First-principles data

Ca2CrI6 (P-31m), at 1 GPa by HSE06 => max. atomic spin moment m<sub>s</sub> 3.849 μB
Co<sub>4</sub>AlB (#97), FM configuration by PBEsol => a-axis lattice constant 5.232 Å, c lattice constant 4.352 Å, calculated density 7.626 g cm⁻³, mean nearest-neighbor separation 2.230 Å
MnCoNi<sub>6</sub> (#25), uniaxial strain ∥ [001]: +1.5%, transverse dimensions constant by PBEsol => magnetization M 1.06 μB per atom
Ga<sub>3</sub>BP<sub>4</sub> (#121), at 3 gigapascals by GLLB-SC => calculated direct gap E<sub>g</sub>,dir 1.919 eV
K<sub>2</sub>CdSnI<sub>6</sub> (#146), ε<sub>biax</sub> = -2% in the (0001) plane by r2SCAN => orientationally averaged effective hole mass (harmonic average) 0.721 m_0, strain energy per atom 3.074 meV per atom, mean in-plane normal stress in the tension-positive convention -0.554 GPa
Sr<sub>2</sub>CaCoS<sub>6</sub> (#14), ferromagnetic order by r2SCAN => a-axis lattice constant 5.685 Å, b 7.420 Å, c lattice constant 11.69 Å, calculated density 3.498 g cm⁻³, mean nearest-neighbor separation 2.471 Å, lattice angle β of the conventional cell 116.1 °
Hg6SSeTe4 (P3m1, #156) by r2SCAN (remark: doubtful) => E<sub>f</sub> -0.17 eV/atom
Mg<sub>2</sub>La<sub>2</sub>Sb<sub>2</sub>O (#139) by r2SCAN+D3(BJ)-ATM => average volume per atom 23.2 A^3/atom